Simulation summary

Calculations on MoTa2W3 (space group P-3m1) with PET-OMat-S (machine-learned potential) yield a C44 of 98.79 GPa, a νH of 0.338, a vL (polycrystal) of 4.742 km/s, an isotropic aggregate VS of 2.348 km/s and a Debye temperature from elastic wave velocities of 307.1 K.